compound	case	theory	remark	result
clean GaN(0001)-(2×2) with Ga adatoms	reaction B(C2H5)3(g) → B(C2H5)2* + C2H5* (dissociative adsorption; B(C2H5)2 goes to the Ga adatom and C2H5 to the Ga rest atom) at an adatom and the nearest rest atom (bare Ga and bare Ga), in-plane supercell area 1.05 nm²	r²SCAN+rVV10	-	zero-point energy correction to the activation energy from the adsorbed state -0.06 eV; change in the transition-state energy on including ZPE, versus separated reactants -0.11 eV; zero-point energy correction to the adsorption energy before reaction -0.04 eV; difference in zero-point energy between the product and the separated reactants (product minus reactants) -0.06 eV
zb-ZnS(110), bare	etch step SF4(g) → F (on 1 Zn) + SF3 (on 1 S and 1 Zn) (SF4 breaking its S-F bond), 1.22 nm² slab cell	r²SCAN+rVV10	-	zero-point correction to the activation barrier from the adsorbed state -0.02 eV; difference in zero-point vibrational energy between the transition state and the separated reactants -0.01 eV; zero-point correction to the adsorption energy before reaction 0.01 eV; reaction ZPE change, ΔZPE_rxn (product minus separated reactants) -0.03 eV
α-AlF3(01-12) with one added AlF3 unit	ligand transfer F* + Al(CH3)3 → CH3* + AlF(CH3)2, which hands CH3 to the added Al atom (originally bonded to 5 F; already with 2 CH3 in place of as many F), 1.92 nm² cell	r²SCAN+rVV10	other bonds change too; the saddle may be that of another motion	zero-point correction to the activation barrier from the adsorbed state -0.01 eV; difference in zero-point vibrational energy between the transition state and the separated reactants 0.00 eV
hydroxylated rutile SnO2 (110) surface with terminal and bridging OH densities of 4.7 and 4.7 nm⁻² respectively	reaction O-Sn(tBu)(NMe2)2* + H2O → O-Sn(tBu)(NMe2)(OH)* + HNMe2 (co-reactant's ligand exchange; following O-H* + Sn(tBu)(NMe2)3 → O-Sn(tBu)(NMe2)2* + HNMe2; the grafted Sn is bonded to one O of the surface), in-plane supercell area 1.29 nm²	r²SCAN+rVV10	sensitive to the slab's thickness	zero-point energy correction to the activation energy from the adsorbed state -0.13 eV; change in the transition-state energy on including ZPE, versus separated reactants 0.00 eV; zero-point energy correction to the adsorption energy before reaction 0.13 eV
(2×1) Si(100) with one fluorine atom chemisorbed on each atom of the surface dimers	etch step Cl2(g) → Cl (on a further Si and a further Si) + Cl (on the site's own Si), with the surface's Si-Si parted (the first reaction of Cl2 near the Si-Si back bond of (*Si)2SiF2; once the site has reacted with 1 F2), A_cell = 1.18 nm²	r²SCAN+rVV10	-	ZPE correction to the activation energy from the adsorbed state 0.00 eV; transition-state ZPVE relative to that of the separated reactants 0.01 eV; ZPE correction to the reactant adsorption energy 0.02 eV; ΔE_ZPE for forming the product from the separated reactants 0.02 eV
H/Ge(001)-(2×1), H-covered everywhere but the reaction site	reaction CH2CH(CH3)2* → H* + CH2C(CH3)2(g) (β-hydride elimination; the group's β H atom goes to the Ge atom that bore the alkyl) at the two atoms of one dimer (Ge-CH2CH(CH3)2 and Ge-H), in-plane supercell area 2.56 nm²	r²SCAN+rVV10	-	E_ZPE(TS) − E_ZPE(initial state) -0.19 eV; ZPE(separated products) − ZPE(initial state) -0.19 eV
AlN(10-10), with one OH on each top Al and one H on each top N	etch step *Al + *OH + HF(g) + NH3(g) → *Al-F + H2O(g) + NH3(g) (HF turning OH into H2O, with NH3 as the proton's relay), 0.93 nm² cell	r²SCAN+rVV10	the saddle covers only a later part of the step; the surface is metastable, as it has a lower form	zero-point correction to the activation barrier (from the start of the path) -0.04 eV; transition-state ZPVE relative to that of the separated reactants 0.18 eV
fluorinated bixbyite In2O3(111), with 10.1 F per nm²	etch step *InF3 + HF(g) → *InF3-F + H (on 1 O) (HF splitting its H-F bond), at a site with one In that starts bonded to O at 2.09, O at 2.17, O at 2.29, F at 2.11, F at 2.16 and F at 2.24 Å, 1.78 nm² cell	r²SCAN+rVV10	the surface has many forms, and lower ones may exist	ZPE correction to the activation energy from the adsorbed state 0.00 eV; transition-state ZPVE relative to that of the separated reactants 0.05 eV; ZPE correction to the reactant adsorption energy 0.05 eV
Si0.5Ge0.5(100)-(2×1), with one F on each dimer atom	etch step (*Si)GeF3 + HF(g) → *SiH + GeF4(g) (HF breaking the last Ge-Si back bond; once the site has reacted with 2 F2), at the Ge that starts bonded to F at 1.70, F at 1.76, F at 1.76, F at 2.27 and Si at 2.37 Å, whose 2.37 Å bond breaks, 1.22 nm² cell	r²SCAN+rVV10	one random arrangement of the alloy	ZPE correction to the activation energy from the adsorbed state -0.13 eV; transition-state ZPVE relative to that of the separated reactants -0.06 eV; ZPE correction to the reactant adsorption energy 0.07 eV
amorphous Si2N2O with 1.7 NH2, 3.4 OH and 3.4 NH per nm²	etch step (*NH)(*O)Si(OH)2 + H2O(g) → (*NH)Si(OH)3 + *OH (H2O breaking the Si-O back bond, with a neighbouring group of the surface as the proton's relay; once the site has reacted with 1 H2O), at the Si that starts bonded to O at 1.62, O at 1.63, O at 1.66 and N at 1.71 Å, whose 1.66 Å bond breaks, 1.18 nm² cell	r²SCAN+rVV10	one patch of a glass that a learned potential made; one site of one small amorphous model; the surface is metastable, as it has a lower form	ZPE correction to the activation energy from the adsorbed state -0.04 eV; transition-state ZPVE relative to that of the separated reactants 0.05 eV; ZPE correction to the reactant adsorption energy 0.09 eV
amorphous SiO2 with a surface OH density of 4.1 nm⁻²	reaction O-H* + O-Ta(OEt)4* → (O)2Ta(OEt)3* + EtOH (later ligand exchange; following O-H* + Ta(OEt)5 → O-Ta(OEt)4* + EtOH; the grafted Ta is bonded to one O and one OH of the surface), A_cell = 1.45 nm²	r²SCAN+rVV10	one patch of a glass that a learned potential made	zero-point correction to the reaction barrier -0.11 eV; zero-point vibrational energy correction to the reaction energy with the products separated -0.06 eV
clean 4H-SiC(11-20)	etch step CHF3(g) → CF2 (on 1 C and 1 Si) + F (on 1 Si) + H (on 1 C) (CHF3 breaking its C-F bond), 1.07 nm² slab cell	r²SCAN+rVV10	other bonds change too	zero-point correction to the activation barrier from the adsorbed state -0.14 eV; difference in zero-point vibrational energy between the transition state and the separated reactants -0.14 eV
bare cubic TaN(100), distorted	reaction MoO2Cl2 → MoO2Cl* + Cl* (dissociative adsorption), in-plane supercell area 1.54 nm²	r²SCAN+rVV10	its electronic state is in doubt; other bonds change too; the ideal slab's distortion is peculiar to this cell; the saddle may be that of another motion	zero-point energy correction to the activation energy from the adsorbed state 0.01 eV; change in the transition-state energy on including ZPE, versus separated reactants 0.06 eV
(110) face of rutile TiO2 without adsorbates	ligand transfer O* + Htfac → O-H* + tfac* (tfac = trifluoroacetylacetonate), which hands tfac to a top Ti atom (originally bonded to 5 O), 1.15 nm² slab cell	r²SCAN+rVV10	sensitive to the slab's thickness	zero-point correction to the activation barrier from the adsorbed state -0.03 eV; difference in zero-point vibrational energy between the transition state and the separated reactants -0.02 eV; zero-point correction to the adsorption energy before reaction 0.01 eV; reaction ZPE change, ΔZPE_rxn (product minus separated reactants) -0.03 eV
clean Ge(001)-(2×1) apart from the reaction site	reaction CH3* + H* → CH4(g) (recombinative desorption) at the two atoms of one dimer (Ge-CH3 and Sn-H), in-plane supercell area 2.56 nm²	r²SCAN+rVV10	the surface rearranged as it relaxed	E_ZPE(TS) − E_ZPE(initial state) -0.05 eV; ZPE(separated products) − ZPE(initial state) 0.04 eV
bare GaSb(110) surface	etch step (*Sb)2(*SbBr)GaBr → the surface without it + GaBr(g) (GaBr leaving; once the site has reacted with 1 Br2), 1.58 nm² slab cell	r²SCAN+rVV10	it's only for a move to another site; the saddle may be that of another motion	ZPE(TS) − ZPE(IS) -0.03 eV